Computed values

Within OFR2, Cs₅AuO₂Te (P4/mmm) is found to have a formation enthalpy of -1.12 eV/atom.

Ag2GaAlSe4 (I-42m) was studied in r2SCAN, where its formation enthalpy equals -0.61 eV/atom.